Calculations on the Zn vacancy at the threading mixed (a+c) dislocation in ZnO in P63mc (Burgers vector 1/3⟨11-23⟩, line along [0001], glide plane (1-100), lowest core structure found, one defect per 10.4 Å of line) with HSE06 on r2SCAN geometries (remark: not checked against measurements) yield a most stable charge state (at the core, Fermi level at mid-gap) of 0.00 e, a most stable charge state (in the bulk, Fermi level at mid-gap) of -2 e, a transition level above the bulk valence band (0/-2, at the core) of 1.73 eV, a transition level above the bulk valence band (0/-1, in the bulk) of 0.66 eV and a transition level above the bulk valence band (-1/-2, in the bulk) of 0.91 eV.
With HSE06 hybrid DFT, we obtain for interstitial H in amorphous In-Nb oxide (In:Nb = 5:1) (mean over 6 sites with 3 In around the hydroxyl's O) (remark: a learned potential made the glass; not checked against measurements) a lowest single-hop barrier (charge +1, the proton moves to another O) of 0.70 eV.
With rev-vdW-DF2//r2SCAN+rVV10, we obtain for the reaction Ga* + 3 F* + DME(g) → Ga vacancy + GaF3(DME)(g) (DME = 1,2-dimethoxyethane) at a top Ga atom (originally bonded to 5 F) on GaF3(01-12) at its fivefold site (2.01 nm² cell) (remark: not checked against measurements) an overall reaction energy per atom removed of 2.45 eV.
Calculations on a surface Pt atom (bonded to H and 9 Pt; level with the adsorbate-free surface's top heavy atom; one of 6 alike) beside reacted GeH4 (split into GeH (on Pt) and 3 × H (on Pt)) on clean (111) surface of platinum (coverage 0.94 per nm²) with PBEsol ΔSCF on r2SCAN+rVV10 geometries (remark: its lab check passed, but had no case like this; other products may be lower) yield a core-level Pt 4f7/2 binding energy (from the Fermi level, calibrated to one measured line) of 70.88 eV and a core-level Pt 4f7/2 binding-energy shift (relative to the substrate's own line) of -0.19 eV.
Calculations on gaseous Cu(dmae)2 (name: bis(2-dimethylaminoethoxo)copper) with G0W0@ωB97X-D3(BJ)//ωB97X-D3(BJ) (remark: not checked against measurements) yield a binding energy of occupied level 37 (counted from the highest, with levels of like energy grouped) of 15.9 eV, a binding energy of occupied level 38 (counted from the highest, with levels of like energy grouped) of 16.6 eV, a binding energy of occupied level 39 (counted from the highest, with levels of like energy grouped) of 16.6 eV, a binding energy of occupied level 40 (counted from the highest, with levels of like energy grouped) of 16.7 eV, a binding energy of occupied level 41 (counted from the highest, with levels of like energy grouped) of 19.0 eV and a binding energy of occupied level 42 (counted from the highest, with levels of like energy grouped) of 19.0 eV.
Calculations on Ru(CO)$_2$* on RuAl(100) (Al-terminated) with 16.7 O per nm² pre-adsorbed (1.07 nm² cell) with RPBE//rev-vdW-DF2 (remark: the same calculation in rev-vdW-DF2 missed its lab check on clean surfaces; the surface itself rearranges; the layer rearranges into a lower form than its reference; the layer has a lower arrangement that the search missed) yield a formation energy (against Ru(s), CH4(g), H2O(g) and H2(g)) of 4.28 eV.
With RPBE//r2SCAN+rVV10, we obtain for the reaction Sb(CH3)3(g) → Sb(CH3)2* + CH3* (dissociative adsorption) at the two atoms of one dimer (bare As and bare As) on c(4×4)β reconstruction of clean GaAs(001) (the dimer is the middle one of its block, 1.28 nm² cell) (remark: not checked against measurements; one fragment hasn't reached its own site; other bonds change too) a reaction energy (from the separated reactants to the product) of 1.45 eV.
Calculations on a Zn atom (bonded to 4 O; 3.72 Å from the defect) at an O vacancy holding one H (charge -1; as H on metal; the missing O was bonded to 2 In and 2 Zn; nearest metals Zn at 1.9 Å, In at 2.1 Å, Zn at 2.7 Å, In at 3.0 Å and Ga at 3.2 Å) in amorphous phase of In-Ga-Zn-O with 1:1:2 cation stoichiometry with r2SCAN meta-GGA (remark: not checked against measurements; a learned potential made the glass; metals trap two of the electrons, and in HSE06 such forms are almost never as stable as charge +1; without the cell's charged background, about 0.2 eV higher per unit of positive charge; with the core hole its sign may differ) yield an initial-state Zn 1s binding-energy shift (relative to its element's mean in the defect-free film) of 0.45 eV and an initial-state Zn 1s binding-energy shift (relative to the same atom without the defect) of 0.04 eV.
Calculations on F on O's site next to Ti on Hf's site in HfO2 in Pca21 (charge -1, spin 1, on the O site with 3 Hf at a mean 2.10 Å, about C1 symmetry) with PBEsol on HSE06 geometries (remark: the electron may be partly the host's own) yield a net spin on all the F atoms of 0.04 electrons, a net spin on all the Hf atoms of 0.20 electrons, a net spin on all the O atoms of 0.28 electrons and a net spin on all the Ti atoms of 1.48 electrons.
Calculations on aluminum substituting for silicon in zircon-type ZrSiO$_4$ (net spin 2 μB at charge +1 and 1 μB at charge 0) with DD-r2SCAN (remark: the same atoms are lower as another defect; from an extrapolated curve; such values missed their lab check) yield a relaxation energy (charge +1, from the geometry of charge 0) of 1.24 eV and a Huang Rhys factor (charge +1, from the geometry of charge 0) of 29.
Calculations on a single Y adatom on W(110) with r2SCAN+rVV10 yield a distance to the nearest W atom (at its lowest site) of 2.86 Å, a height above the clean surface's outermost atom (at its lowest site) of 2.35 Å, a Bader charge (at its lowest site) of 1.30 e and a magnitude of its Hirshfeld spin moment (at its lowest site) of 0.00 μB.
Calculations on iridium incorporated substitutionally at one site in the highest atomic plane of the stepped rhodium (211) surface with r2SCAN+rVV10 on rescaled rev-vdW-DF2 geometries (remark: the same calculation in rev-vdW-DF2 missed its lab check on pure metals; the slab may have a lower magnetic state) yield a substitution energy (Ir taken from solid Ir, Rh returned to solid Rh) of 0.25 eV and a segregation energy (from the like site 4.5 Å deep, negative if this site is favored) of 0.33 eV.